Simulation summary

When intermetallic NbCu4 in I4/m is calculated with LDA (remark: without LO-TO splitting), the highest Γ-point phonon frequency is 274 cm^-1.
We ran PBEsol on GaAlO3 (gallium aluminum oxide) in R32 (remark: without LO-TO splitting) and found that its highest Γ-point phonon frequency is 699 cm^-1.
We ran r²SCAN on Sc3GeSe2 in Immm (-1.5% axial strain in the [100] direction) (remark: without LO-TO splitting) and found that its highest Γ-point phonon frequency is 263 cm^-1.
When Ca2AuPd in P4/mmm is calculated with rev-vdW-DF2 (remark: without LO-TO splitting), the highest Γ-point phonon frequency is 204 cm^-1.
We ran HSE06 on L12 PdCu3 (remark: without LO-TO splitting) and found that its highest Γ-point phonon frequency is 227 cm^-1.
We ran PBEsol on Na2PbGeSe4 in Cm (+0.75% biaxial strain in the (010) plane) (remark: without LO-TO splitting) and found that its highest Γ-point phonon frequency is 263 cm^-1.
When CaY2InS in P4/mmm (on the lattice of CaLa2InS) is calculated with HSE06 (remark: without LO-TO splitting), the highest Γ-point phonon frequency is 394 cm^-1.
We ran PBEsol on τ-manganese aluminum in P4/mmm (-0.8% (110) biaxial strain) (remark: without LO-TO splitting) and found that its highest Γ-point phonon frequency is 350 cm^-1.
When MgY2F8 (magnesium yttrium fluoride) in C2/m is calculated with r2SCAN+D3(BJ)-ATM (remark: without LO-TO splitting), the highest Γ-point phonon frequency is 611 cm^-1.
We ran HSE06 on ordered Ga0.8Al0.2As in I-4m2 (remark: without LO-TO splitting) and found that its highest Γ-point phonon frequency is 388 cm^-1.
We ran HSE06 on CdBe3Te4 (cadmium beryllium telluride) in Pmm2 (remark: without LO-TO splitting) and found that its highest Γ-point phonon frequency is 507 cm^-1.
We ran PET-OMat-S (machine-learned potential) on intermetallic HfNb3Sn2 in Amm2 (remark: without LO-TO splitting) and found that its highest Γ-point phonon frequency is 202 cm^-1.
When AlAsO4 in Cmmm is calculated with r²SCAN (remark: without LO-TO splitting), the highest Γ-point phonon frequency is 856 cm^-1.
When Ba2InO3Cl in P4/nmm is calculated with PBEsol (remark: without LO-TO splitting), the highest Γ-point phonon frequency is 567 cm^-1.
When Ca4BiTe2Cl in I4/mmm is calculated with r²SCAN (remark: without LO-TO splitting), the highest Γ-point phonon frequency is 186 cm^-1.
We ran PBEsol on ordered Ga0.5Al0.5N in P3m1 (remark: without LO-TO splitting) and found that its highest Γ-point phonon frequency is 700 cm^-1.
When Be2Zn4Se4STe in P1 is calculated with r²SCAN (remark: without LO-TO splitting), the highest Γ-point phonon frequency is 469 cm^-1.
We ran HSE06+D3(BJ) on 3R-niobium diselenide in R3m (remark: without LO-TO splitting) and found that its highest Γ-point phonon frequency is 307 cm^-1.
We ran r2SCAN+D3(BJ) on Ca2IrNi in R3m (on the lattice of Sr2IrNi) (remark: without LO-TO splitting) and found that its highest Γ-point phonon frequency is 245 cm^-1.
When Sn2Si2CGe3 in Amm2 (external pressure of 6 GPa) is calculated with PBEsol (remark: without LO-TO splitting), the highest Γ-point phonon frequency is 542 cm^-1.
When CaLuS2 (calcium lutetium sulfide) in P4/mmm is calculated with r²SCAN (remark: without LO-TO splitting), the highest Γ-point phonon frequency is 335 cm^-1.
When Zr5NbC2N4 in Amm2 is calculated with MACE-MPA-0 (machine-learned potential) (remark: without LO-TO splitting), the highest Γ-point phonon frequency is 595 cm^-1.
We ran PET-OMat-S (machine-learned potential) on SrPt2In2 in I4/mmm (remark: without LO-TO splitting) and found that its highest Γ-point phonon frequency is 154 cm^-1.
We ran PET-OMat-S (machine-learned potential) on Li2NaInCl6 in R3 (-2.4% biaxial strain in the (10-10) plane) (remark: without LO-TO splitting) and found that its highest Γ-point phonon frequency is 278 cm^-1.
When Cs2AlH5 (cesium aluminum hydride) in P4/mmm is calculated with PBEsol (remark: without LO-TO splitting), the highest Γ-point phonon frequency is 1467 cm^-1.
We ran r²SCAN on intermetallic Sc2CdIn in Fm-3m (remark: without LO-TO splitting) and found that its highest Γ-point phonon frequency is 200 cm^-1.
We ran WC on intermetallic HgYAuGa in F-43m (remark: without LO-TO splitting) and found that its highest Γ-point phonon frequency is 161 cm^-1.
We ran PBEsol on MgLa2Ag in Fm-3m (remark: without LO-TO splitting) and found that its highest Γ-point phonon frequency is 205 cm^-1.
We ran r²SCAN on MnZn2CoSe4 (manganese zinc cobalt selenide) in P-42m (+0.75% axial strain in the [001] direction) (remark: without LO-TO splitting) and found that its highest Γ-point phonon frequency is 255 cm^-1.
When K2AgIrCl6 (potassium silver iridium chloride) in P-3m1 is calculated with MACE-MPA-0 (machine-learned potential) (remark: without LO-TO splitting), the highest Γ-point phonon frequency is 300 cm^-1.
We ran r2SCAN+D3(BJ) on Hf3S3SeTe2 in P31m (+2.25% shear strain between [11-20] and [0001]) (remark: without LO-TO splitting) and found that its highest Γ-point phonon frequency is 291 cm^-1.
When Ba2MgCaSe4 (barium magnesium calcium selenide) in P2/m is calculated with PBEsol (remark: without LO-TO splitting), the highest Γ-point phonon frequency is 220 cm^-1.